DFT results

HSE06 hybrid DFT gives Ru_{Si} in 4H-SiC (P63mc) (4H polytype, Si(h) site, q = -1, S = 1/2, symmetry ~Cs) a total spin population on the C atoms of 0.29 electrons, a total spin population on the Ru atoms of 0.46 electrons and a total spin population on the Si atoms of 0.25 electrons.